Computed values

1. triclinic palladium germanide (Pd₄Ge) [P1̄], Cᵢ: DFT-r2SCAN binding energy for single-C insertion -2.08 eV, relaxation volume of one C interstitial 12.2 Å³, net cell magnetic moment change ΔM for one added C atom 0.00 μB
2. rhombohedral Sc₂AsS [R3̄m], Cᵢ: DFT-r2SCAN binding energy for single-C insertion -2.91 eV, relaxation volume of one C interstitial 12.6 Å³, net cell magnetic moment change ΔM for one added C atom 0.00 μB
3. monoclinic palladium boride (Pd₅B) [P2₁/c], Cᵢ: DFT-r2SCAN binding energy for single-C insertion -1.62 eV, relaxation volume of one C interstitial 8.3 Å³, net cell magnetic moment change ΔM for one added C atom 0.00 μB
4. V2SiO7 [Pa-3], interstitial C: DFT-r2SCAN (remark: with the framework broken) binding energy for single-C insertion -3.10 eV
5. MgCdZn2Se4 [I-42m], interstitial C: r²SCAN+rVV10 binding energy for single-C insertion -5.18 eV, relaxation volume of one C interstitial 13.9 Å³, net cell magnetic moment change ΔM for one added C atom 2 μB
6. Hf3GaC [Cmcm], interstitial C: DFT-r2SCAN binding energy for single-C insertion -0.19 eV, relaxation volume of one C interstitial 6.3 Å³, net cell magnetic moment change ΔM for one added C atom 0.00 μB
7. WC-type VN [P-6m2], interstitial C: DFT-r2SCAN binding energy for single-C insertion -5.91 eV, relaxation volume of one C interstitial 10.3 Å³, net cell magnetic moment change ΔM for one added C atom 0.00 μB
8. orthorhombic scandium zirconium nitride (Sc₄ZrN₅) [Immm], Cᵢ: DFT-r2SCAN binding energy for single-C insertion -4.39 eV, relaxation volume of one C interstitial 13.1 Å³, net cell magnetic moment change ΔM for one added C atom 0.00 μB